Compound & Symmetry & Case & Theory & Remark & Ca 2p XPS chemical shift relative to the defect-free host [eV] \\
\hline
calcium fluoride CaF2 & Fm-3m, cubic & fluorine–calcium divacancy, charge -1, atom: Ca with 8 F at 2.25 to 2.42 Å, 3.8 Å from the defect & PBEsol ΔSCF on r2SCAN geometries & such values missed their lab check, which had only other elements & -0.69 \\